- electron-impact cracking of MoCl$_5$(OH) gas to MoCl$_4$(OH)⁺ + Cl + 2e⁻: B2GP-PLYP-D3(BJ)//ωB97X-D3(BJ) (remark: not checked against measurements) 0 K thermochemical threshold energy 10.26 eV
- electron-induced dipolar dissociation of gaseous CFCl into Cl⁻ and CF⁺: B2GP-PLYP-D3(BJ)//ωB97X-D3(BJ) (remark: not checked against measurements) 0 K thermochemical threshold energy 9.01 eV
- gas-phase ion-pair formation e⁻ + AlMe → Al⁺ + CH3⁻ + e⁻: B2GP-PLYP-D3(BJ)//ωB97X-D3(BJ) (remark: not checked against measurements) 0 K thermochemical threshold energy 8.90 eV
- gas-phase dissociative electron attachment e⁻ + InEtCl → InEt + Cl⁻: CCSD(T)//ωB97X-D3(BJ) (remark: not checked against measurements) 0 K thermochemical threshold energy -0.72 eV
- gas-phase dissociative ionization e⁻ + MoCl(PMe3) → MoCl + PMe3⁺ + 2 e⁻: PBE0-D3(BJ)//ωB97X-D3(BJ) (remark: not checked against measurements) 0 K thermochemical threshold energy 9.33 eV
- H-loss channel forming Si(NCO)⁻ in DEA to gaseous SiH(NCO): PBE0-D3(BJ)//ωB97X-D3(BJ) (remark: not checked against measurements) 0 K thermochemical threshold energy 1.59 eV
- gas-phase ion-pair formation e⁻ + thiophene → C4H3S⁺ (SMILES [c]1ccsc1) + H⁻ + e⁻: PBE0-D3(BJ)//ωB97X-D3(BJ) (remark: not checked against measurements; a ground state's spin is unsure) 0 K thermochemical threshold energy 12.97 eV
- the gas-phase dissociative ionization e⁻ + RuMeF3 → RuF3 + CH3⁺ + 2 e⁻: ωB97M-V//ωB97X-D3(BJ) (remark: not checked against measurements; a ground state's spin is unsure) 0 K thermochemical threshold energy 11.76 eV
- Cl-loss channel forming CrO⁻ in DEA to gaseous CrOCl: ωB97M-V//ωB97X-D3(BJ) (remark: not checked against measurements; a ground state's spin is unsure) 0 K thermochemical threshold energy 3.18 eV
- electron-induced dipolar dissociation of gaseous SiCl$_2$(OH)$_2$ into Cl⁻ and SiCl(OH)$_2$⁺: CCSD(T)//ωB97X-D3(BJ) (remark: not checked against measurements) 0 K thermochemical threshold energy 8.53 eV
- electron-induced dipolar dissociation of gaseous ScCl$_3$(AsH$_3$) into Cl⁻ and ScCl$_2$(AsH$_3$)⁺: PBE0-D3(BJ)//ωB97X-D3(BJ) (remark: not checked against measurements) 0 K thermochemical threshold energy 7.96 eV
- gas-phase dissociative ionization e⁻ + Ta(O)Me → TaMe + O⁺ + 2 e⁻: CCSD(T)//ωB97X-D3(BJ) (remark: not checked against measurements) 0 K thermochemical threshold energy 21.53 eV